Simulation summary

Task: estimate the rev-vdW-DF2 result for the band of the antisymmetric Ga-O stretch of OH bonded to two Ga (mixed with the Ga-O stretch of OH bonded to Ga; 8 modes per cell) on hydroxylated (010) surface of β-Ga$_2$O$_3$ with terminal and bridging OH densities of 5.8 and 5.8 nm⁻² respectively (in-plane cell area of 1.4 nm²) (remark: such values missed their lab check in r2SCAN+rVV10; less sure, as it couples to atoms that were held).
Answer: harmonic band position averaged over modes with intensities as weights 568 cm^-1

Task: estimate the binary-encounter-Bethe (BEB) theory on G0W0 levels//ωB97X-D3(BJ) result for gaseous GeN (name: germanium mononitride) (remark: not checked against measurements).
Answer: total electron-impact ionization cross section at 10 eV 0.0412 Å², total electron-impact ionization cross section at 12 eV 0.567 Å², total electron-impact ionization cross section at 15 eV 1.46 Å², total electron-impact ionization cross section at 20 eV 2.85 Å², total electron-impact ionization cross section at 30 eV 4.49 Å² and total electron-impact ionization cross section at 50 eV 5.60 Å²

Task: estimate the HISS result for Al on N's site in wurtzite AlN (space group P63mc) (net spin 1 μB at charge -1 and 0 μB at charge -2) (remark: such values missed their lab check).
Answer: E(q = -1, R$_{eq}$ of q = -2) − E(q = -1, R$_{eq}$ of q = -1) 0.72 eV, electron–phonon coupling strength (Huang–Rhys factor) in charge state -1, from the geometry of charge state -2 13, effective phonon energy ħΩ in charge state -1, along the -1/-2 configuration coordinate 45 meV, E(q = -2, R$_{eq}$ of q = -1) − E(q = -2, R$_{eq}$ of q = -2) 0.71 eV, electron–phonon coupling strength (Huang–Rhys factor) in charge state -2, from the geometry of charge state -1 13 and effective phonon energy ħΩ in charge state -2, along the -1/-2 configuration coordinate 45 meV

Q: What does LC-ωPBE-D3(BJ)/SMD//B3LYP-D4 give for the aqueous cleavage of the Si-O bond of Si(OH)2-O in the ring Si(OH)2O(SiH2O)3 (a cluster model of SiO2) by two HF (with 3 extra water molecules treated explicitly, 1 mol L⁻¹ preassembled etchant, via an associative pathway) (remark: this method missed its lab check)?
A: The Gibbs energy of activation at 25 °C taken as the largest increase from the reactants or any preceding minimum is 56.9 kJ mol⁻¹ and the log10 of the Eyring rate constant per bond (s⁻¹) at 25 °C and 1 M preassociated etchant is 2.8.

Q: What does DFT-r2SCAN give for a Ga atom (bonded to 4 O at 1.83 to 1.89 Å) in amorphous Ga-Zn mixed oxide with a molar Ga-to-Zn ratio of 1:5 (quenched sample no. 7, free of defects) (remark: such values missed their lab check; a learned potential made the glass)?
A: The NQCC C_Q for Ga-71 is -12.7 MHz and the η (EFG) is 0.74.

Task: estimate the rev-vdW-DF2//r2SCAN+rVV10 result for the reaction O-H* + NbCl5 → O-NbCl4* + HCl (first ligand exchange) on hydroxylated monoclinic HfO2(-111), with 2.3 terminal OH and 2.3 bridging OH per nm² (1.31 nm² cell) (remark: not checked against measurements; includes a rearrangement of the surface; other bonds change too).
Answer: reactant adsorption energy (negative if bound) -2.64 eV

Task: estimate the DFT-PBEsol result for the band of the bend of OH bonded to two Zn (mixed with the bend of OH bonded to Ga and In; the lower in wavenumber of 2 such; one mode per cell) at the reacting site before the step O-SiH2(NEt2)* + H2O → O-SiH2(OH)* + HNEt2 (earlier: SiH2(NEt2)2 binds at O-H and loses NEt2 as HNEt2) on amorphous InGaZnO4 with 6.9 OH per nm² (1.2 nm² cell) (remark: not checked against measurements; one small patch, and a learned potential made the glass; rough, from few k-points).
Answer: in-plane IR intensity per cell (x + y) 95 km/mol

Q: What does DFT-r2SCAN give for NTi$_2$(100) surface (space group P4$_2$/mnm) (anti-rutile-type structure, 19.7 Å slab, with a stepped cut in a cell of 3.02 × 9.87 Å, on one of the slab's two faces, for the N atom 0.65 Å below the outermost atom) (remark: r2SCAN probably overstates the clean faces' magnetism)?
A: The q$_{Bader}$ is -1.88 e, the closest N-Ti contact is 2.003 angstrom and the magnetic moment on the atom is 0.05 μ_B.